PBEsol on HSE06 geometries predicts that the Hf-Ti pair (Hf(Zr)–Ti(Zr)) in monoclinic ZrO2 (charge -2, spin 1, about C1 symmetry, nucleus: O with 2 Zr at 2.11 to 2.23 Å, 1 Hf at 2.15 Å and 1 Ti at 2.25 Å, 2.25 Å from the atom with the most spin) has an isotropic ¹⁷O hyperfine coupling a of 1.56 MHz, an axial ¹⁷O hyperfine coupling b (A∥ = a + 2b) of -1.59 MHz, a quadrupole coupling eQVzz/h of ¹⁷O of 0.45 MHz and a net spin on the atom (in its Voronoi cell) of 0.038 electrons.
DD-PBE0 on HSE06 geometries gives the Mg-W pair (Mg(Hf)–W(Hf)) in ZrHfO4 (space group Pc) (polar orthorhombic phase, Hf and Zr in alternate (001) planes, charge +1, spin 1/2, about C1 symmetry, nucleus: O with 2 Zr at 2.04 to 2.12 Å and 1 Hf at 2.16 Å, 2.8 Å from the atom with the most spin) an isotropic ¹⁷O hyperfine coupling a of -5.10 MHz, an axial ¹⁷O hyperfine coupling b (A∥ = a + 2b) of -4.64 MHz, a quadrupole coupling eQVzz/h of ¹⁷O of 2.10 MHz and a net spin on the atom (in its Voronoi cell) of 0.024 electrons.
DD-PBE0 on HSE06 geometries predicts that the C-La pair (C(O)–La(Hf)) in monoclinic HfO2 (space group P2_1/c) (charge -2, spin 1/2, on the O site with 4 Hf at a mean 2.20 Å, about C1 symmetry, nucleus: O with 4 Hf at 2.09 to 2.34 Å, 2.65 Å from the atom with the most spin) has an isotropic ¹⁷O hyperfine coupling a of -18.9 MHz, an axial ¹⁷O hyperfine coupling b (A∥ = a + 2b) of -4.66 MHz and a net spin on the atom (in its Voronoi cell) of 0.032 electrons.
PBEsol on HSE06 geometries predicts that the N-H pair (N(O)–H(i)) in MgO (charge +1, spin 1/2, about Cs symmetry, nucleus: O with 6 Mg at 2.05 to 2.12 Å, 3.0 Å from the atom with the most spin, mean of 2 alike) has an isotropic ¹⁷O hyperfine coupling a of -0.11 MHz, an axial ¹⁷O hyperfine coupling b (A∥ = a + 2b) of -3.25 MHz, a quadrupole coupling eQVzz/h of ¹⁷O of -0.31 MHz and a net spin on the atom (in its Voronoi cell) of 0.019 electrons.
HSE06 gives the Ca-Si pair (Ca(Al)–Si(Al)) in α-Al2O3 (space group R-3c) (charge -1, spin 1/2, about C1 symmetry, nucleus: O with 3 Al at 1.79 to 1.93 Å, 2.29 Å from the atom with the most spin) (remark: this charge is never the stable one) an isotropic ¹⁷O hyperfine coupling a of -127 MHz, an axial ¹⁷O hyperfine coupling b (A∥ = a + 2b) of -15.4 MHz, a quadrupole coupling eQVzz/h of ¹⁷O of 2.51 MHz, a field-gradient asymmetry η of 0.83, a net spin on the atom (in its Voronoi cell) of 0.109 electrons and a net s spin on the atom (in its PAW sphere) of 0.014 electrons.
r2SCAN on HSE06 geometries gives the Cu-Li pair (Cu(Zn)–Li(i)) in ZnO (charge +1, spin 1/2, about C1 symmetry, nucleus: O with 4 Zn at 1.96 to 1.98 Å, 4.79 Å from the atom with the most spin) (remark: in a test radical the isotropic part was over 25% off the all-electron value) an isotropic ¹⁷O hyperfine coupling a of -1.83 MHz and an axial ¹⁷O hyperfine coupling b (A∥ = a + 2b) of -1.14 MHz.
HSE06 predicts that Tc on Si's site in alpha-quartz SiO2 (space group P3221) (charge -1, spin 2, about C2 symmetry, nucleus: O with 2 Si at 1.61 to 1.63 Å, 4.24 Å from the atom with the most spin, mean of 2 alike) has an isotropic ¹⁷O hyperfine coupling a of -0.63 MHz, an axial ¹⁷O hyperfine coupling b (A∥ = a + 2b) of -0.32 MHz, a quadrupole coupling eQVzz/h of ¹⁷O of -4.74 MHz, a field-gradient asymmetry η of 0.36, a net spin on the atom (in its Voronoi cell) of 0.005 electrons and a net p spin on the atom (in its PAW sphere) of 0.004 electrons.
r2SCAN on HSE06 geometries predicts that the Al-Ga pair (Al(In)–Ga(In)) in bixbyite In2O3 (space group Ia-3) (charge +1, spin 1/2, on the In site with 6 O at a mean 2.18 Å and the In site with 6 O at a mean 2.19 Å, about C1 symmetry, nucleus: O with 1 Al at 2.05 Å, 1 Ga at 2.06 Å and 2 In at 2.30 to 2.36 Å, 2.53 Å from the atom with the most spin) (remark: in a test radical the isotropic part was over 25% off the all-electron value) has an isotropic ¹⁷O hyperfine coupling a of -22.4 MHz and an axial ¹⁷O hyperfine coupling b (A∥ = a + 2b) of -22.3 MHz.
HSE06 gives F on O's site next to Fe on Ga's site in β-Ga2O3 (space group C2/m) (charge 0, spin 2, on the O site with 3 Ga at a mean 1.91 Å and the Ga site with 6 O at a mean 2.00 Å, about C1 symmetry, nucleus: O with 3 Ga at 1.86 to 2.01 Å and 1 Fe at 2.19 Å, 2.19 Å from the atom with the most spin, mean of 2 alike) an isotropic ¹⁷O hyperfine coupling a of -9.23 MHz, an axial ¹⁷O hyperfine coupling b (A∥ = a + 2b) of -1.73 MHz, a net spin on the atom (in its Voronoi cell) of 0.042 electrons, a net s spin on the atom (in its PAW sphere) of 0.004 electrons and a net p spin on the atom (in its PAW sphere) of 0.025 electrons.
HSE06 predicts that the Ge-N pair (Ge(Y)–N(O)) in cubic Y2O3 (space group Ia-3) (charge +3, spin 1/2, on the Y site with 6 O at a mean 2.28 Å, about C1 symmetry, nucleus: O with 1 Ge at 1.93 Å and 3 Y at 2.35 to 2.40 Å, 2.93 Å from the atom with the most spin) has an isotropic ¹⁷O hyperfine coupling a of -3.92 MHz, an axial ¹⁷O hyperfine coupling b (A∥ = a + 2b) of -2.28 MHz, a quadrupole coupling eQVzz/h of ¹⁷O of -4.76 MHz, a field-gradient asymmetry η of 0.30, a net spin on the atom (in its Voronoi cell) of 0.012 electrons and a net s spin on the atom (in its PAW sphere) of 0.001 electrons.
DD-PBE0 on HSE06 geometries gives Al on Ge's site next to interstitial H in alpha-quartz GeO2 (space group P3121) (charge +1, spin 1/2, about C1 symmetry, nucleus: O with 1 Al at 1.69 Å and 1 Ge at 1.73 Å, 2.8 Å from the atom with the most spin) (remark: HSE06, which gave the structure, may spread the hole too far) an isotropic ¹⁷O hyperfine coupling a of -1.86 MHz, an axial ¹⁷O hyperfine coupling b (A∥ = a + 2b) of -5.51 MHz, a quadrupole coupling eQVzz/h of ¹⁷O of -5.68 MHz and a net spin on the atom (in its Voronoi cell) of 0.029 electrons.
PBEsol on HSE06 geometries predicts that an Y dopant on a Ti site (Y(Ti)) in rutile TiO2 (space group P4_2/mnm) (charge 0, spin 1/2, about C1 symmetry, nucleus: O with 2 Ti at 1.89 to 1.90 Å and 1 Y at 2.18 Å, 2.67 Å from the atom with the most spin) has an isotropic ¹⁷O hyperfine coupling a of -2.84 MHz, an axial ¹⁷O hyperfine coupling b (A∥ = a + 2b) of -6.16 MHz, a quadrupole coupling eQVzz/h of ¹⁷O of -1.05 MHz and a net spin on the atom (in its Voronoi cell) of 0.038 electrons.